Calculated properties

| compound | symmetry | functional | electronic DOS in a window of about ±0.4 eV centered on the Fermi energy [states/eV per atom] |
|---|---|---|---|
| Mg2CdSc6In3 | C2/m | HSE06 | 0.575 |
| HfPd2 | Fmmm, No. 69 | HISS | 0.410 |
| ZrTa2Pd3Zn6 | Imm2, No. 44 | PBEsol | 0.316 |
| CuIr3 | Cmmm, No. 65 | r2SCAN+rVV10 | 1.255 |